When an In substitutional neighboring an interstitial Ni atom in Si (total magnetic moment 0 μB for q = +1 and 1 μB for q = 0) is calculated with r²SCAN (remark: such values missed their lab check), the emission linewidth at 0 K for electron capture by the +1 charge state is 0.09 eV.
We ran HISS on Cr on the Mg site in MgO (total magnetic moment 2 μB for q = +2 and 3 μB for q = +1) (remark: such values missed their lab check) and found that its emission linewidth at 0 K for electron capture by the +2 charge state is 0.78 eV.
When Na on the Ga site in beta-Ga2O3 (Ga site surrounded by 6 O atoms averaging 2.00 Å away, m_tot(q = -1) = 1 μB, m_tot(q = -2) = 0 μB) is calculated with DD-r2SCAN (remark: the host also self-traps holes; such values missed their lab check), the free-to-bound emission linewidth at 0 K (hole capture in charge state -2) is 0.52 eV.
When C on the O site in alpha-Al2O3 [R-3c] (total magnetic moment 1 μB for q = +3 and 0 μB for q = +2) is calculated with HSE (remark: it has rearranged away from the named sites; such values missed their lab check), the emission linewidth at 0 K for electron capture by the +3 charge state is 0.85 eV.